Simulation summary

At the DFT-r2SCAN level, a Ga atom (bonded to 4 O; 3.06 Å from the defect) at interstitial H (charge -1; as H on metal; nearest metals Zn at 1.6 Å, Ga at 1.7 Å, Ga at 3.0 Å, Ga at 3.1 Å and Ga at 3.6 Å) in amorphous Ga-Zn oxide (Ga:Zn = 5:1) (remark: not checked against measurements; a learned potential made the glass; usually not the lowest form at this charge; without the cell's charged background, about 0.2 eV higher per unit of positive charge; with the core hole its sign may differ) shows an initial-state Ga 1s binding-energy shift (relative to its element's mean in the defect-free film) of 0.12 eV and an initial-state Ga 1s binding-energy shift (relative to the same atom without the defect) of -0.09 eV. According to DFT-r2SCAN, a Ga atom (bonded to 6 O; 3.42 Å from the defect) at interstitial H (charge -1; as a hydroxyl; nearest metals In at 2.6 Å, In at 2.6 Å, Ga at 2.7 Å, In at 2.7 Å and Ga at 3.0 Å) in amorphous InGaZnO_x (In/Ga/Zn molar ratio 3/2/1) (remark: not checked against measurements; a learned potential made the glass; it may ionize in a larger cell; metals trap two of the electrons, and in HSE06 such forms are almost never as stable as charge +1; without the cell's charged background, about 0.2 eV higher per unit of positive charge; with the core hole its sign may differ) has an initial-state Ga 1s binding-energy shift (relative to its element's mean in the defect-free film) of 0.31 eV and an initial-state Ga 1s binding-energy shift (relative to the same atom without the defect) of 0.09 eV. According to DFT-r2SCAN, a Ga atom (bonded to 4 O; 3.44 Å from the defect) at an O vacancy holding one H (charge -1; as H on metal; the missing O was bonded to 3 Ga; nearest metals Ga at 1.5 Å, Ga at 1.8 Å, Ga at 2.2 Å, Ga at 3.3 Å and Ga at 3.4 Å) in amorphous Ga2O3 (a-Ga2O3) (remark: not checked against measurements; a learned potential made the glass; metals trap two of the electrons; without the cell's charged background, about 0.2 eV higher per unit of positive charge; with the core hole its sign may differ) has an initial-state Ga 1s binding-energy shift (relative to its element's mean in the defect-free film) of -0.12 eV and an initial-state Ga 1s binding-energy shift (relative to the same atom without the defect) of -0.14 eV. At the DFT-r2SCAN level, a Ga atom (bonded to 4 O; to 5 O without the defect; 2.13 Å from the defect) at an O vacancy holding two H (charge +2; as one H on metal and a hydroxyl; the missing O was bonded to 3 Ga; nearest metals Ga at 1.8 Å, Ga at 2.1 Å, Ga at 2.1 Å, Ga at 3.1 Å and Ga at 3.6 Å) in amorphous indium-gallium oxide (1:5 In:Ga) (remark: not checked against measurements; a learned potential made the glass; without the cell's charged background, about 0.2 eV higher per unit of positive charge; with the core hole its sign may differ) shows an initial-state Ga 1s binding-energy shift (relative to its element's mean in the defect-free film) of 0.66 eV and an initial-state Ga 1s binding-energy shift (relative to the same atom without the defect) of 0.75 eV.